Simulation summary

Crystal	Symmetry	Case	Method	Volume per atom [Å³ per atom]
Al2InNP2	Imm2, No. 44	ε_biax = -1.5% in the (001) plane	PET-OMat-S (machine-learned potential)	18.4